DFT results

According to r2SCAN molecular dynamics, the recoil ejection of As from the surface of GaAs(100)-(2×2), ending in As-S pairs (kick along the outward normal to the As atom, which has 2 As-Ga and 1 As-S bonds to the surface and is outermost, 1.28 nm² cell at 0 K, one trajectory after a recoil of 6.679 eV) has an As kinetic energy perpendicular to the surface at 14.13 fs of 5.71 eV, an As kinetic energy perpendicular to the surface at 26.57 fs of 4.14 eV, an As kinetic energy perpendicular to the surface at 45.19 fs of 2.17 eV, an As kinetic energy perpendicular to the surface at 69.89 fs of 0.85 eV, an As kinetic energy perpendicular to the surface at 120.85 fs of 0.16 eV and an As kinetic energy perpendicular to the surface at 205.79 fs of 0.15 eV.